Calculated properties

RPBE run on diffusion of the interstitial C along the coincidence interface of RuAl(110) with Ta-terminated WC-type TaN(0001), 6:10 heterointerface supercell, azimuthal angle 24.7°, misfit strain of 1.6% and -0.5% accommodated in TaN (remark: the same calculation in r2SCAN missed its lab check; an idealized interface) finished: point-defect segregation energy from bulk RuAl (negative if exothermic) = -1.23 eV